crystal, case, method, remark, result
gas-phase reaction [InMe2(NMe2)]2 → 2 InMe2(NMe2), -, a collision-limit estimate on ωB97M(2)//PBE0-D3(BJ), not checked against measurements, upper-limit estimate of log10(k∞ / s⁻¹) at T = 200 °C -2.7; upper-limit estimate of log10(k∞ / s⁻¹) at T = 300 °C 1.2; upper-limit estimate of log10(k∞ / s⁻¹) at T = 400 °C 3.9
gas-phase reaction WOF4(OH2) → WOF4 + H2O, -, a collision-limit estimate on PBE0-D3(BJ), not checked against measurements, upper-limit estimate of log10(k∞ / s⁻¹) at T = 200 °C 9.3; upper-limit estimate of log10(k∞ / s⁻¹) at T = 300 °C 10.5; upper-limit estimate of log10(k∞ / s⁻¹) at T = 400 °C 11.3
gas-phase reaction RuO → Ru + O, -, a collision-limit estimate on CCSD(T)//PBE0-D3(BJ), not checked against measurements; spin-orbit coupling is treated only roughly; a large T1 diagnostic, upper-limit estimate of log10(k∞ / s⁻¹) at T = 200 °C -35.2; upper-limit estimate of log10(k∞ / s⁻¹) at T = 300 °C -26.3; upper-limit estimate of log10(k∞ / s⁻¹) at T = 400 °C -20.0
gas-phase reaction ZnCl(NEt2) → ZnCl + NEt2, -, a collision-limit estimate on PBE0-D3(BJ), not checked against measurements, upper-limit estimate of log10(k∞ / s⁻¹) at T = 200 °C -11.4; upper-limit estimate of log10(k∞ / s⁻¹) at T = 300 °C -6.2; upper-limit estimate of log10(k∞ / s⁻¹) at T = 400 °C -2.5
the gas-phase reaction InH3(SMe2) → InH3 + Me2S, -, a collision-limit estimate on CCSD(T)//PBE0-D3(BJ), not checked against measurements, upper-limit estimate of log10(k∞ / s⁻¹) at T = 200 °C 9.4; upper-limit estimate of log10(k∞ / s⁻¹) at T = 300 °C 10.6; upper-limit estimate of log10(k∞ / s⁻¹) at T = 400 °C 11.4
gas-phase reaction LaCp3(thf) → LaCp3 + THF, thf: tetrahydrofuran, a collision-limit estimate on PBE0-D3(BJ), not checked against measurements, upper-limit estimate of log10(k∞ / s⁻¹) at T = 200 °C 10.8; upper-limit estimate of log10(k∞ / s⁻¹) at T = 300 °C 12.2; upper-limit estimate of log10(k∞ / s⁻¹) at T = 400 °C 13.1
gas-phase reaction MoCp(CO)2(NO) → Mo(CO)2(NO) + Cp, -, a collision-limit estimate on ωB97M-V//PBE0-D3(BJ), "not checked against measurements; unsure, as CCSD(T) disagrees", upper-limit estimate of log10(k∞ / s⁻¹) at T = 200 °C -34.3; upper-limit estimate of log10(k∞ / s⁻¹) at T = 300 °C -24.7; upper-limit estimate of log10(k∞ / s⁻¹) at T = 400 °C -17.9
gas-phase reaction RhCp(CO)(py) → RhCp(CO) + pyridine, py: pyridine, a collision-limit estimate on PBE0-D3(BJ), not checked against measurements; a ground state's spin is unsure, upper-limit estimate of log10(k∞ / s⁻¹) at T = 200 °C 2.4; upper-limit estimate of log10(k∞ / s⁻¹) at T = 300 °C 5.3; upper-limit estimate of log10(k∞ / s⁻¹) at T = 400 °C 7.3
gas-phase reaction Ca(C5Me5)2 → Ca(C5Me5) + C5Me5, -, a collision-limit estimate on ωB97M(2)//PBE0-D3(BJ), not checked against measurements, upper-limit estimate of log10(k∞ / s⁻¹) at T = 200 °C -16.9; upper-limit estimate of log10(k∞ / s⁻¹) at T = 300 °C -10.3; upper-limit estimate of log10(k∞ / s⁻¹) at T = 400 °C -5.6
gas-phase reaction YCp3(thf) → YCp3 + THF, thf: tetrahydrofuran, a collision-limit estimate on r2SCAN-D4//PBE0-D3(BJ), not checked against measurements; at the collision or kT/h limit, upper-limit estimate of log10(k∞ / s⁻¹) at T = 400 °C 13.1
gas-phase reaction Co(dmamp)3 → Co(dmamp)2 + dmamp, dmamp: 1-dimethylamino-2-methyl-2-propoxo, a collision-limit estimate on ωB97M-V//PBE0-D3(BJ), not checked against measurements; a ground state's spin is unsure, upper-limit estimate of log10(k∞ / s⁻¹) at T = 200 °C 3.9; upper-limit estimate of log10(k∞ / s⁻¹) at T = 300 °C 6.7; upper-limit estimate of log10(k∞ / s⁻¹) at T = 400 °C 8.7
gas-phase reaction ZrEt(OMe)3 → Zr(OMe)3 + Et, -, a collision-limit estimate on CCSD(T)//PBE0-D3(BJ), not checked against measurements, upper-limit estimate of log10(k∞ / s⁻¹) at T = 200 °C -10.4; upper-limit estimate of log10(k∞ / s⁻¹) at T = 300 °C -5.1; upper-limit estimate of log10(k∞ / s⁻¹) at T = 400 °C -1.3
gas-phase reaction InCl2(OEt) → InCl(OEt) + Cl, -, a collision-limit estimate on CCSD(T)//PBE0-D3(BJ), not checked against measurements, upper-limit estimate of log10(k∞ / s⁻¹) at T = 200 °C -22.7; upper-limit estimate of log10(k∞ / s⁻¹) at T = 300 °C -15.8; upper-limit estimate of log10(k∞ / s⁻¹) at T = 400 °C -10.9
the gas-phase reaction [SrH2]2 → 2 SrH2, -, a collision-limit estimate on ωB97M(2)//PBE0-D3(BJ), not checked against measurements, upper-limit estimate of log10(k∞ / s⁻¹) at T = 200 °C -9.0; upper-limit estimate of log10(k∞ / s⁻¹) at T = 300 °C -4.4; upper-limit estimate of log10(k∞ / s⁻¹) at T = 400 °C -1.2
gas-phase reaction B(NH2)(NMe2)2 → B(NMe2)2 + NH2, -, a collision-limit estimate on ωB97M(2)//PBE0-D3(BJ), not checked against measurements, upper-limit estimate of log10(k∞ / s⁻¹) at T = 200 °C -38.2; upper-limit estimate of log10(k∞ / s⁻¹) at T = 300 °C -28.3; upper-limit estimate of log10(k∞ / s⁻¹) at T = 400 °C -21.3
the gas-phase reaction S(OiPr)2 → S(OiPr) + OiPr, -, a collision-limit estimate on CCSD(T)//PBE0-D3(BJ), not checked against measurements, upper-limit estimate of log10(k∞ / s⁻¹) at T = 200 °C -9.8; upper-limit estimate of log10(k∞ / s⁻¹) at T = 300 °C -4.5; upper-limit estimate of log10(k∞ / s⁻¹) at T = 400 °C -0.8
gas-phase reaction [AlMe2Et]2 → 2 AlMe2Et, -, a collision-limit estimate on ωB97M(2)//PBE0-D3(BJ), not checked against measurements; at the collision or kT/h limit, upper-limit estimate of log10(k∞ / s⁻¹) at T = 200 °C 13.0
gas-phase reaction Ta(allyl)Cl4 → TaCl4 + allyl, -, a collision-limit estimate on ωB97M-V//PBE0-D3(BJ), not checked against measurements, upper-limit estimate of log10(k∞ / s⁻¹) at T = 200 °C 0.1; upper-limit estimate of log10(k∞ / s⁻¹) at T = 300 °C 3.4; upper-limit estimate of log10(k∞ / s⁻¹) at T = 400 °C 5.7
gas-phase reaction [Zn(NH2)2]2 → 2 Zn(NH2)2, -, a collision-limit estimate on PBE0-D3(BJ), not checked against measurements, upper-limit estimate of log10(k∞ / s⁻¹) at T = 200 °C 3.7; upper-limit estimate of log10(k∞ / s⁻¹) at T = 300 °C 6.4; upper-limit estimate of log10(k∞ / s⁻¹) at T = 400 °C 8.2
gas-phase reaction Cr(CO)5(PH3) → Cr(CO)5 + PH3, -, a collision-limit estimate on r2SCAN-D4//PBE0-D3(BJ), not checked against measurements, upper-limit estimate of log10(k∞ / s⁻¹) at T = 200 °C 1.7; upper-limit estimate of log10(k∞ / s⁻¹) at T = 300 °C 4.6; upper-limit estimate of log10(k∞ / s⁻¹) at T = 400 °C 6.6
gas-phase reaction [Y(NCO)3]2 → 2 Y(NCO)3, -, a collision-limit estimate on ωB97M(2)//PBE0-D3(BJ), not checked against measurements; the dimer is a loose pair, upper-limit estimate of log10(k∞ / s⁻¹) at T = 200 °C -7.6; upper-limit estimate of log10(k∞ / s⁻¹) at T = 300 °C -3.0; upper-limit estimate of log10(k∞ / s⁻¹) at T = 400 °C 0.3
the gas-phase reaction BCl2(OMe) → BCl2 + OMe, -, a collision-limit estimate on r2SCAN-D4//PBE0-D3(BJ), not checked against measurements, upper-limit estimate of log10(k∞ / s⁻¹) at T = 200 °C -39.5; upper-limit estimate of log10(k∞ / s⁻¹) at T = 300 °C -29.3; upper-limit estimate of log10(k∞ / s⁻¹) at T = 400 °C -22.2
gas-phase reaction Si(NMe2)3(SH) → Si(NMe2)3 + SH, -, a collision-limit estimate on PBE0-D3(BJ), not checked against measurements, upper-limit estimate of log10(k∞ / s⁻¹) at T = 200 °C -24.3; upper-limit estimate of log10(k∞ / s⁻¹) at T = 300 °C -16.9; upper-limit estimate of log10(k∞ / s⁻¹) at T = 400 °C -11.7
gas-phase reaction LaCl3(NCMe) → LaCl3 + MeCN, NCMe: acetonitrile, a collision-limit estimate on CCSD(T)//PBE0-D3(BJ), not checked against measurements, upper-limit estimate of log10(k∞ / s⁻¹) at T = 200 °C 4.6; upper-limit estimate of log10(k∞ / s⁻¹) at T = 300 °C 6.8; upper-limit estimate of log10(k∞ / s⁻¹) at T = 400 °C 8.3